First-principles data

According to r2SCAN+rVV10, the band of the O-H stretch of hydrogen-bonded OH bonded to Hf (one mode per cell) at the reacting site after the step O-Hf(C5H5)2Cl* + H2O → O-Hf(C5H5)2(OH)* + HCl (earlier: HfCp2Cl2 binds at O-H and loses Cl as HCl) on Q³ α-cristobalite SiO<sub>2</sub>(101) surface (4.9 SiOH nm⁻²) (1.6 nm² per periodic cell) (remark: not checked against measurements; the product may have lower forms) has an absolute IR intensity A per cell (E-field perpendicular to the surface) of 26 km/mol.